(11-20) CdInAlO4 surface (R3m), 8.4-Å-thick slab; GGA-PBEsol (remark: doubtful: it includes the strain energy of another functional's geometry); surface formation energy 1.1 J/m2
(100) Ti2SeS surface (Imm2), 8.2-Å-thick slab; PET-MAD-S 1.6 (machine-learned potential); surface formation energy 1.4 J/m2
(010) Al5P2As2Sb surface (Imm2), 6.0-Å-thick slab; r²SCAN; surface formation energy 0.9 J/m2
cupric oxide (CuO) (P4_2/mmc), (101) surface plane, 10.3-Å-thick slab; GGA-PBE; surface formation energy 0.6 J/m2
(110) CaLaCd2 surface (Fm-3m), 5.4-Å-thick slab; PBE+D4 (remark: doubtful: it includes the strain energy of another functional's geometry); surface formation energy 0.8 J/m2
(100) MgMn2Ir surface (Ama2), 9.0-Å-thick slab; GGA-PBE (remark: not the ground state); surface formation energy 1.4 J/m2
(10-10) In3Al3SbP2As3 surface (P31m), 6.2-Å-thick slab; GGA-PBEsol; surface formation energy 0.6 J/m2
(11-20) InGaAlAs3 surface (P3m1), 6.2-Å-thick slab; GGA-PBE; surface formation energy 0.6 J/m2
GaBAs2 (P3m1), (11-20) surface, 5.6 Å film; GGA-PBE; surface formation energy 0.4 J/m2
(11-20) PbSn surface (R-3m), 5.1-Å-thick slab; GGA-PBE (remark: doubtful: it includes the strain energy of another functional's geometry); surface formation energy 0.3 J/m2
(11-20) CaAl2Si2 surface (P-3m1), 4.2-Å-thick slab; DFT-LDA (remark: doubtful: it includes the strain energy of another functional's geometry); surface formation energy 1.0 J/m2
(100) ZrGa3 surface (I4/mmm), 7.7-Å-thick slab; DFT-LDA (remark: doubtful: it includes the strain energy of another functional's geometry); surface formation energy 1.8 J/m2
(010) Sr3P4 surface (Fdd2), 4.3-Å-thick slab; GGA-PBEsol; surface formation energy 0.6 J/m2
Ga2Te3 (Cc), (010) surface, 19.3 Å film; PBE+D3 (remark: doubtful: it includes the strain energy of another functional's geometry); surface formation energy 0.5 J/m2
(111) fluorite-type Al2Cu surface, 16.5-Å-thick slab; MACE-MPA-0 (machine-learned potential); surface formation energy 1.1 J/m2
(100) Sr2ZrSnO6 surface (P4/mbm), 11.6-Å-thick slab; GGA-PBE; surface formation energy 1.0 J/m2
(11-20) In2AlP3 surface (P3m1), 8.2-Å-thick slab; vdW-DF-cx (remark: doubtful: it includes the strain energy of another functional's geometry); surface formation energy 0.8 J/m2
(11-20) FeNi surface (R-3m), 8.8-Å-thick slab; GGA-PBE; surface formation energy 2.2 J/m2
tungsten (W), (110) surface plane, 4.5-Å-thick slab; GGA-PBE; surface formation energy 3.1 J/m2 [experimental value: W (Im-3m): mean surface energy = 2.8 J/m² (crystal-vapor)]
silver (Ag), (110) surface plane, 7.1-Å-thick slab; revPBE (remark: doubtful: it includes the strain energy of another functional's geometry); surface formation energy 0.7 J/m2 [experimental value: Ag (Fm-3m): mean surface energy = 1.14 J/m² (crystal-vapour)]
(100) Ca2Au2Pb surface (P4/mbm), 7.8-Å-thick slab; PET-OMAD-S (machine-learned potential); surface formation energy 0.8 J/m2
dititanium carbide (Ti2C) (R-3m), (11-20) surface plane, 4.6-Å-thick slab; GGA-PBE; surface formation energy 2.9 J/m2
(100) MnP-type nickel monosilicide surface (Pnma), 5.2-Å-thick slab; GGA-PBE; surface formation energy 2.1 J/m2
(100) CaZn2Ge2 surface (P4/nmm), 6.3-Å-thick slab; PET-OMAD-S (machine-learned potential); surface formation energy 0.8 J/m2